gaseous Ta(O)H, name: hydridooxotantalum; G0W0@ωB97X-D3(BJ)//ωB97X-D3(BJ) (remark: not checked against measurements; a ground state's spin is unsure); binding energy of the occupied level numbered 7 from the HOMO, degenerate sets counted once: 27.3 eV
hexagonal Ru (space group P6_3/mmc), Si_Ru-H_i pair, 96-site supercell, 3.55 Å apart, sharing 2 host neighbours, H beside 6 Ru; r2SCAN meta-GGA; minimum H-Ru distance: 1.92 Å
Si(110) surface with all other sites capped by H, band of the Si-H stretch of SiH2 bonded to Cl and Ge (the lower in wavenumber of 2 such; one mode per cell) at the reacting site after the step SiH2Cl2(g) → SiH2Cl* + Cl* (at two bonded surface atoms (bare Si and bare Ge)), 1.3 nm² cell; DFT (PBEsol) (remark: not checked against measurements; the product may have lower forms); absolute IR intensity A per cell (E-field perpendicular to the surface): 7.2 km/mol
ZnO in the P63mc structure containing 5.9×10²⁰ boron impurities per cubic centimeter on 1.39% of the zinc lattice positions, regularly spaced neutral dopants, constrained to the pristine r2SCAN cell, no SO coupling; LAK on r2SCAN geometries (remark: the same calculation in HSE06 missed its lab check); calculated dopant-induced band-gap change ΔE_g between host-derived band edges: -0.016 eV
InGaAs2, recoiling Ga atom, CuAu-ordered zinc blende structure, bonded to 4 As, 144-atom cell at 0 K, kicked along [-0.61 -1 0.69], 12° from pointing at a bonded neighbour, on a line that passes 0.5 Å from the As atom 2.4 Å ahead; r2SCAN molecular dynamics (remark: not checked against measurements; from the kinematics of one head-on collision with a free atom); E_min of H ions to transfer E_d (any surviving defect): 267 eV; E_min of He ions to transfer E_d (any surviving defect): 73.0 eV; E_min of B ions to transfer E_d (any surviving defect): 32.3 eV; E_min of F ions to transfer E_d (any surviving defect): 22.3 eV; E_min of Ar ions to transfer E_d (any surviving defect): 16.2 eV; E_min of As ions to transfer E_d (any surviving defect): 15.0 eV
Si0.5Ge0.5(100) surface with OH on the Si atom and H on the Ge atom of every dimer, on alternating sides of the dimer row, etch step (*GeH)(*Si)2Si(OH) + HF(g) + HF(g) → (*Si)2SiF(OH) + *GeH2 + HF(g) (HF breaking the Si-Ge dimer bond, with a second HF as the proton's relay), at the Si that starts bonded to O at 1.66, Si at 2.35, Si at 2.36 and Ge at 2.47 Å, whose 2.47 Å bond breaks, 1.22 nm² cell; rev-vdW-DF2//r2SCAN+rVV10 (remark: r2SCAN+rVV10 missed its lab check on barriers; a higher saddle may lie on the way; one random arrangement of the alloy); energy barrier from the adsorbed reactants to the transition state: 1.47 eV; E(TS) − E(separated reactants): 0.09 eV; backward barrier from the surface-bound products: 1.83 eV
gallium zinc oxide (amorphous, 1 Ga per 2 Zn), O atom (bonded to 4 Zn; 2.60 Å from the defect) at an O vacancy (charge +2; the missing O was bonded to 1 Ga and 2 Zn; nearest metals Zn at 1.9 Å, Ga at 2.2 Å, Zn at 2.6 Å, Ga at 3.2 Å and Ga at 3.9 Å); LAK on r2SCAN geometries (remark: such values missed their lab check; a learned potential made the glass; includes a lasting rearrangement of the glass); ¹⁷O NMR quadrupolar coupling parameter C_Q: 4.75 MHz
hydroxylated (-111) surface of monoclinic HfO2 with 2.3 terminal and 2.3 bridging OH groups per nm², Cl atom (bonded to Sn, and to Hf of the surface; Cl-Sn 2.37 Å, Cl-surface Hf 2.92 Å) of intact adsorbed SnCl4, coverage 0.76 per nm²; HSE06 ΔSCF on r2SCAN+rVV10 geometries (remark: its lab check passed, but had no case like this; a bond of the surface opens); binding energy E_b of the chlorine 2p3/2 level with respect to the vacuum level of the surface without adsorbates (calibrated to one measured line): 204.71 eV